Calculated properties

At the r²SCAN+rVV10 level, initially clean amorphous InGaZnO4 with 5.2 adsorbed H atoms per nm² (1.16 nm² surface cell) (remark: a rebuilt layer, which a real surface needn't reach; from a provisional projection; one patch of a glass that a learned potential made) shows a mean ICOHP of the intact back bonds to Ga, Zn before the modification (surface O bonded to 1 H of the added atoms) of -5.56 eV and a mean ICOHP of the intact back bonds to Ga, Zn after the modification (surface O bonded to 1 H of the added atoms) of -4.95 eV.